crystal & case & functional & remark & log10 of the net rate per site in s⁻¹ at 150 °C, ignoring competing reactions & log10 of the net rate per site in s⁻¹ at 250 °C, ignoring competing reactions & log10 of the net rate per site in s⁻¹ at 350 °C, ignoring competing reactions \\
\hline
amorphous SiO2 surface bearing 4.1 OH groups per nm² & reaction O-H* + Ru(PhEt)(Et-chd) → O-Ru(PhEt)(Et-chd·H)* (Ru(PhEt)(Et-chd) = (1-ethyl-1,4-cyclohexadiene)(ethylbenzene)ruthenium) at a full inhibitor layer of (dimethylamino)trimethylsilane (bound by SiMe3(NMe2) + H* → SiC3H9* + C2H7N; 2.8 per nm²), less one molecule per cell,, surface cell area 1.45 nm², p = 10 Pa & transition-state theory on r²SCAN+rVV10 & not checked against measurements; an unconfirmed saddle; one patch of a glass that a learned potential made; the product can fall back, so it assumes a further step that takes 1 s; the slab has a lower form; with estimated vibrations & -15.5 & -15.7 & -15.8 \\